Calculated properties

- Nb1 S4 V1 (space group P6̄m2), -1.2% (0001) biaxial strain: rVV10 a-axis lattice constant 3.262 Å, c 12.22 Å, crystal density 4.013 g/cm3, average nearest-neighbor distance 2.438 Å, minimum first-shell distance around Nb 2.480 Å, longest Nb–neighbour distance in the first coordination sphere 2.480 Å
- Cu5 Pt3 (space group P2/m): EAM (force field) lowest zone-center optical phonon frequency (negative if imaginary) 48.87 1/cm
- Ca1 Mo1 O6 Ti1 (space group P312): AM05 calculated band gap 2.68 eV
- TaW2CN2 (space group P3m1): DFT (PBE) E_f -0.43 eV/atom
- O8 Si3 Ti1 (space group R3̄m), -0.75% (112̄0) biaxial strain: DFT (LDA) reciprocal of the direction-averaged inverse hole effective mass 1.447 m_e
- Mo1 Nb1 P3 Ta1 (space group R3), +0.8% (101̄0) biaxial strain: SevenNet-0 (machine-learned potential) atomic volume 15.6 Å^3/atom
- Ba1 O6 Pb1 Sn2 (space group Pmm2): DFT (PBEsol) crystal density 8.087 g/cm3, average nearest-neighbor distance 2.178 Å, a-axis lattice constant 4.116 Å, b lattice parameter 8.212 Å, c 4.118 Å, avg. NN distance at the Sn site (6 neighbors) 2.061 Å
- K1 Mn2 Nb3 O10 (space group P4/mmm): PBE+U E_f -2.57 eV/atom
- C1 Hf2 N3 V2 (space group C2/m): RPBE calculated band gap 0.00 eV
- Co1 Ni1 Pt1 Si6 (space group I4mm), at p = 6 GPa: DFT (PBE) density of states within about 0.2 eV of the Fermi energy 0.132 states/eV per atom
- Nb1 S8 W3 (space group P6̄m2), -2% [0001] uniaxial strain: PBE+D3(BJ) ⟨ε_⊥⟩ 0.082 %
- Hf1 Mo1 N2 (space group P6̄m2): DFT (PBEsol) a-axis lattice constant 2.975 Å, c 5.498 Å, crystal density 11.92 g/cm3, average nearest-neighbor distance 2.180 Å